| compound | system | method | remark | Gibbs energy change at 25 °C on going from the structure at the foot of the ωB97M-V barrier to the one at its top [kJ/mol] |
|---|---|---|---|---|
| aqueous-phase Nb–O bond scission by HF + H3O⁺ in the Nb2O5 model cluster NbO(OH)2-ONbO(OH)2 | with 3 extra waters treated explicitly, 1 mol L⁻¹ preassembled etchant, metal first coordinates the incoming group | B3LYP-D4/C-PCM | this method missed its lab check; the metal has fewer neighbors than in many solids, so may react far more easily than its film; the metal may hold too few waters; ωB97M-V's barriers on metals are below measured ones; forms with a further bridge, which can be much lower, were left out | 24.2 |
| aqueous hydrolysis of [B(OH)F$_{2}$-F]⁻ at its B–F bond with the help of HF | 3 additional explicit water molecules, 1 M etchant, dissociative pathway | B3LYP-D4/C-PCM | this method missed its lab check; rough, as its top isn't a saddle | 76.2 |
| wet-etch step in which aqueous F⁻ breaks the Zr-N bond of ZrF$_{3}$-NHZr(OH)$_{3}$ (a surface cluster model of surface-oxidized zirconium nitride) | plus 3 explicit H2O, etchant conc. 1 M, route beginning with attachment of the incoming group to the metal | B3LYP-D4/C-PCM | this method missed its lab check; the metal has fewer neighbors than in many solids, so may react far more easily than its film; the metal may hold too few waters; ωB97M-V's barriers on metals are below measured ones; forms with a further bridge, which can be much lower, were left out | 80.6 |
| aqueous reaction Y(OH)$_{2}$(H$_{2}$O)-OSi(OH)$_{3}$ + HCl (Y–O cleavage, Y silicate cluster model) | 3 additional explicit water molecules, 1 M preassociated etchant, incoming ligand binds to the metal first | B3LYP-D4/C-PCM | this method missed its lab check; the metal has fewer neighbors than in many solids, so may react far more easily than its film; the metal may hold too few waters; ωB97M-V's barriers on metals are below measured ones; forms with a further bridge, which can be much lower, were left out | 40.6 |
| aqueous cleavage of the Si-F bond of Si(OH)3-F by HO2⁻ (keeping its O-O bond) | microsolvated by 3 extra waters, 1 mol/L etchant, associative route | B3LYP-D4/C-PCM | this method missed its lab check | 40.3 |
| aqueous cleavage of the Ge-Ge bond of Ge(GeH3)(OH)2-GeH3 (a cluster model of germanium) by water (helped by ethylenediamine) | microsolvated by 3 extra waters, 1 mol/L etchant, associative route | B3LYP-D4/C-PCM | this method missed its lab check; ωB97M-V's barriers for Ge and SiGe are far above those from measured etch rates | 83.0 |
| the aqueous cleavage of the Si-O bond of Si(OSiH3)F2-OSiH3 (a cluster model of SiO2) by HF2⁻ with NH4⁺ | 3 further explicit waters, etchant at 1 mol/L, its parts already together, associative path | B3LYP-D4/C-PCM | this method missed its lab check | 50.9 |
| Si-Si bond-breaking attack of HF$_{2}$⁻(aq) on the Si(SiH$_{3}$)$_{2}$(OH)-SiH$_{3}$ cluster model of silicon | microsolvated by 2 extra waters, 1 mol/L etchant, associative route | B3LYP-D4/C-PCM | this method missed its lab check | 92.6 |
| breaking of the Si–O bond in the SiO$_{2}$ model compound Si(OH)$_{2}$F-OSi(OH)$_{3}$ by HF combined with ethanoic acid under aqueous conditions | microsolvated by 3 additional H2O, c(preassociated etchant) = 1 mol/L, associative path | B3LYP-D4/C-PCM | this method missed its lab check | 32.8 |
| OH⁻-induced rupture of the Si–C bond of Si(CH$_{2}$SiH$_{3}$)$_{2}$F-CH$_{2}$SiH$_{3}$ (a molecular model of SiC or SiCO) in aqueous media | microsolvated by 3 extra waters, 1 mol/L etchant, associative route | B3LYP-D4/C-PCM | this method missed its lab check | 125.5 |
| aqueous cleavage of the Si-F bond of Si(OSiH3)3-F (a cluster model of fluorinated SiO2) by water | associative reaction in pure water with 3 more waters included explicitly | B3LYP-D4/C-PCM | this method missed its lab check | 76.1 |
| aqueous cleavage of the Si-O bond of Si(OH)3-OPO(OH)2 (a cluster model of phosphosilicate glass) by HF with H3O⁺ | microsolvated by 3 additional H2O, c(preassociated etchant) = 1 mol/L, associative path | B3LYP-D4/C-PCM | this method missed its lab check | 23.1 |